Calculated properties

## H-covered Ge(001)-2×1, with its top layer of Si, those unreacted Si-H bonds that were held in place (14 per cell) around the step H* + H* → H2(g) (with both atoms from the first of two neighbouring top atoms that aren't dimerised (SiH-H and SiH-H); each site atom also has an outer H), 2.6 nm² cell
finite-field PBEsol results
remark: not checked against measurements; the product may have lower forms; each bond is taken as a local mode
total IR intensity of their stretching modes after the reaction step (electric field normal to the surface): 206 km/mol